{"formula": "tetragonal NbScGe", "sg": "P4/nmm, No. 129", "xc": "r2SCAN meta-GGA", "net spin moment [Bohr magnetons per atom]": 0.21}
{"formula": "monoclinic BiSb3Te6", "sg": "Cm, No. 8", "xc": "r2SCAN+rVV10", "net spin moment [Bohr magnetons per atom]": 0.00}
{"formula": "orthorhombic InBi3O7", "sg": "C222_1, No. 20", "xc": "HSE06 hybrid DFT", "net spin moment [Bohr magnetons per atom]": 0.00}
{"formula": "hexagonal In12Pt7Sr2", "sg": "P-6, No. 174", "xc": "r2SCAN meta-GGA", "net spin moment [Bohr magnetons per atom]": 0.00}
{"formula": "rhombohedral Ag3NdTe3", "sg": "R-3, No. 148", "xc": "r2SCAN+rVV10", "remark": "4f moments left out", "net spin moment [Bohr magnetons per atom]": 0.00}
{"formula": "triclinic Pb2K6O5", "sg": "P-1, No. 2", "xc": "r2SCAN meta-GGA", "net spin moment [Bohr magnetons per atom]": 0.00}
{"formula": "NiAs-type SnPt", "xc": "r2SCAN+rVV10", "net spin moment [Bohr magnetons per atom]": 0.00}
{"formula": "triclinic Zn7BeSr16P16", "sg": "P1, No. 1", "xc": "HSEsol", "net spin moment [Bohr magnetons per atom]": 0.00}
{"formula": "tetragonal Sn3NaSe4", "sg": "I4/mmm, No. 139", "xc": "r2SCAN+rVV10", "net spin moment [Bohr magnetons per atom]": 0.00}
{"formula": "Sc6Se2S3", "sg": "C2/m", "xc": "r2SCAN meta-GGA", "net spin moment [Bohr magnetons per atom]": 0.00}
{"formula": "tetragonal In3NaAs2Se2", "sg": "P-4m2, No. 115", "xc": "r2SCAN+rVV10", "net spin moment [Bohr magnetons per atom]": 0.00}
{"formula": "rhombohedral InSiTe3", "sg": "R-3, No. 148", "xc": "r2SCAN+rVV10", "net spin moment [Bohr magnetons per atom]": 0.00}
{"formula": "rhombohedral ordered ScSe0.2S0.8", "sg": "R-3m, No. 166", "xc": "r2SCAN+rVV10", "net spin moment [Bohr magnetons per atom]": 0.00}
{"formula": "orthorhombic Y5Sb4Se", "sg": "Immm, No. 71", "xc": "r2SCAN+rVV10", "net spin moment [Bohr magnetons per atom]": 0.00}
{"formula": "Sr-åkermanite (Sr2MgSi2O7)", "sg": "P-421m", "xc": "r2SCAN+rVV10", "net spin moment [Bohr magnetons per atom]": 0.00}
{"formula": "Ca16ON8F7", "sg": "P-1", "xc": "HSE06 hybrid DFT", "remark": "the magnetic order is undecided", "net spin moment [Bohr magnetons per atom]": 0.03}
{"formula": "tetragonal Sn3Au", "sg": "I-42m, No. 121", "xc": "r2SCAN+rVV10", "net spin moment [Bohr magnetons per atom]": 0.00}
{"formula": "beta-Li2TiO3", "sg": "C2/c", "xc": "r2SCAN meta-GGA", "net spin moment [Bohr magnetons per atom]": 0.00}
{"formula": "YAP (yttrium monoaluminate)", "xc": "r2SCAN+rVV10", "net spin moment [Bohr magnetons per atom]": 0.00}
{"formula": "triclinic HgNi8Co3P8O32", "sg": "P1, No. 1", "xc": "r2SCAN+U", "remark": "the magnetic order is undecided", "net spin moment [Bohr magnetons per atom]": 0.06}
{"formula": "rhombohedral Ba2SrAs2O8", "sg": "R-3m, No. 166", "xc": "r2SCAN meta-GGA", "net spin moment [Bohr magnetons per atom]": 0.00}
{"formula": "tetragonal ScSr8Ba23O32", "sg": "P4/mmm, No. 123", "xc": "r2SCAN0", "net spin moment [Bohr magnetons per atom]": 0.00}
{"formula": "hexagonal Ag2Mg3Ca", "sg": "P6/mmm, No. 191", "xc": "r2SCAN meta-GGA", "net spin moment [Bohr magnetons per atom]": 0.00}
{"formula": "monoclinic Bi3Ba", "sg": "C2/m, No. 12", "xc": "r2SCAN meta-GGA", "net spin moment [Bohr magnetons per atom]": 0.00}
{"formula": "rhombohedral Ir4Ru5", "sg": "R-3m, No. 166", "xc": "r2SCAN meta-GGA", "net spin moment [Bohr magnetons per atom]": 0.00}
{"formula": "Sr2IrZn", "sg": "R3m", "xc": "r2SCAN+rVV10", "net spin moment [Bohr magnetons per atom]": 0.00}
{"formula": "Pb2CoWO6", "sg": "C2/m", "xc": "r2SCAN+rVV10", "net spin moment [Bohr magnetons per atom]": 0.00}
{"formula": "hexagonal CoMnGe", "sg": "P6_3mc, No. 186", "observed": "CoMnGe (TiNiSi type, Pnma): saturation moment per atom 1.29 μB", "xc": "r2SCAN meta-GGA", "remark": "the magnetic order is undecided", "net spin moment [Bohr magnetons per atom]": 0.00}
{"formula": "CaCu12", "sg": "I4/mmm", "xc": "r2SCAN meta-GGA", "net spin moment [Bohr magnetons per atom]": 0.00}
{"formula": "stannite HgCu2GeS4", "xc": "r2SCAN meta-GGA", "net spin moment [Bohr magnetons per atom]": 0.00}
{"formula": "orthorhombic Al3Mo4Sc2C3", "sg": "Cmcm, No. 63", "xc": "r2SCAN meta-GGA", "net spin moment [Bohr magnetons per atom]": 0.00}
{"formula": "Na3CrF6", "sg": "P21/c", "xc": "r2SCAN+rVV10", "remark": "the magnetic order is undecided", "net spin moment [Bohr magnetons per atom]": 0.30}